Calculated properties

- (110) B2 rhodium aluminide surface: DFT (r2SCAN) work function 4.93 eV
- La7LuCu16O32 (C2), element: Lu: harmonic phonons (r²SCAN, with PBEsol+U's Born charges) lowest zone-centre optical mode frequency calculated with r2SCAN (negative if imaginary) 70 1/cm, highest Γ-point phonon frequency without LO-TO splitting (r2SCAN) 626 1/cm, lowest wavenumber of the cell-doubling phonons calculated with r2SCAN (negative if imaginary) 40 1/cm, frequency of the leading phonon instability in r²SCAN (negative, 0 if no mode is unstable) 0 1/cm, max. phonon freq. (r2SCAN) 629 1/cm, centre of gravity of the r²SCAN vibrational density of states 328 1/cm
- (0001) CdC2S2O6F6 surface (R-3): HSE06, as a correction to r²SCAN+rVV10 ionisation energy calculated with HSE06 8.89 eV, electron affinity χ of the lowest-energy surface calculated with HSE06 1.72 eV
- Sc2TaRu5Si2 (P4/mbm): r²SCAN+rVV10 net spin moment 0.00 μ_B/atom
- Ti2MoPb (P4/mmm): DFT (r2SCAN) B0 138 GPa
- Sr2La2O5 (Cmce): r²SCAN+U ΔSCF, scaled to measurement estimated position of the lowest-energy 4f–5d absorption of trivalent cerium 2.56 eV
- Cd2OSe (I-42d): DFT (r2SCAN) ΔEf -0.93 eV/atom
- Sc3TaN4 (Cmmm): r²SCAN+rVV10 crystallographic density Dx 7.05 g/cm3, E_compound − E_competing phases 35 meV per atom, atomization energy per atom 7.10 eV/atom, electronic DOS g(EF) 0.21 per eV per atom
- Ti3Nb2B6 (Cmmm): DFT (PBEsol) net spin moment 0.00 μ_B/atom
- Sc5Te4Se (C2/m): DFT (r2SCAN) calculated E_gap 0.00 eV
- CaHf15O31 (P1): hybrid DFT (HSE06) calculated SOC-corrected band gap 4.90 eV
- Hg8Zn7NiO16 (C2/m): r²SCANh calculated E_gap 1.85 eV
- LaPtGa (Pnma): DFT (r2SCAN) V/N 21.6 Å³ per atom
- LiGd2S3 (C2/c): r²SCAN+rVV10 ΔEf -2.16 eV/atom
- Zr8MnCu (P-3m1): DFT (r2SCAN) B0 87 GPa
- Pd5HgSe (P4/mmm): DFT (r2SCAN) net spin moment 0.00 μ_B/atom
- V2Ru (I4/mmm): DFT (r2SCAN) elongation of the Wulff polyhedron 1, equilibrium crystal shape (ECS) flatness 1, surface energy weighted by Wulff facet area fractions 3.12 J m⁻², ΔEf (5 nm particle) -0.056 eV/atom, ECS sphericity 0.97
- Gd3NCl6 (P-1): r²SCAN+U ΔSCF, scaled to measurement first 4f-to-5d absorption energy E_abs of Ce(III) 3.03 eV
- calcium metaniobate (CaNb2O6) (P21/c): DFT (r2SCAN) crystallographic density Dx 4.78 g/cm3, E_compound − E_competing phases -31 meV per atom, atomization energy per atom 6.68 eV/atom [experimental value: CaNb2O6 (Pbcn): density 4.72 g/cm³]
- ordered In0.875Ga0.125P (F-43m): r²SCAN+rVV10 calculated E_gap 1.02 eV
- KTlO (C2/m): r²SCAN+rVV10 net spin moment 0.00 μ_B/atom
- SrPd2In (P63/mmc): r²SCAN+rVV10 V/N 23.2 Å³ per atom
- FeW7S16 (Cm), no spin: HSE06+D3 calculated E_gap 0.59 eV
- ScHf3N4 (Pm-3m), interstitial Cl atom: DFT (r2SCAN) Δμ_tot of the cell upon incorporation of a single Cl atom 0.00 μ_B
- BaGa2I6 (R3): r²SCAN+rVV10 B0 9 GPa
- ordered ZnSe0.2S0.8 (I-4m2): QSGW calculated E_gap 3.97 eV
- Ag2BeSnTe4 (I-4), neutral Te vacancy: r²SCAN+rVV10 change in total supercell magnetisation on introducing a vacancy 0.00 μ_B
- β-indium monoselenide (P63/mmc), Cu substitutional on In: the study of a defect (r²SCAN+rVV10, against HSE06's band edges) E_form (mid-gap Fermi level, growth conditions favoring the defect) 1.34 eV
- InGe6Te8 (R-3), compare: mixture: RPBE RPBE equilibrium volume 47.45 Å³ per atom, RPBE formation energy -0.074 eV/atom
- ScZr3Co2 (Cmme): DFT (r2SCAN) V/N 18.6 Å³ per atom
- (10-17) Sc4SeS2 surface (R-3m): DFT (r2SCAN) (remark: on (10−17), with the saddle 0.35 eV below the gas) energy barrier for dissociating gaseous NH3 on the surface (r²SCAN) 0.00 eV
- (100) spinel mercury indium sulfide surface: r²SCAN+rVV10 (remark: may be polar) surface energy σ 0.66 J m⁻²